Computed values

- reaction AlH2(Cp)* → AlH2* + (Cp)* on Al-terminated θ-CuAl2(001): harmonic transition-state theory on r2SCAN+rVV10//rev-vdW-DF2 (remark: the same calculation in rev-vdW-DF2 missed its lab check on barriers) 200 °C forward rate constant, log10(k/s⁻¹) 8.0, 300 °C forward rate constant, log10(k/s⁻¹) 8.5, 400 °C forward rate constant, log10(k/s⁻¹) 8.9, log10 of the backward rate constant in site⁻¹ s⁻¹ at 300 °C and unit coverages 8.4, log₁₀ of the surface reaction probability per collision from the gas phase at 300 °C 0.0